According to DFT (r2SCAN), trigonal AlGa2B3 [P-3, #147] has a volume of 11.9 A^3/atom.

According to DFT (r2SCAN), monoclinic Co2MnMoB2 [P21/m, #11] has a shear modulus μ of 151 GPa and a modulus of elasticity in tension of 377 GPa.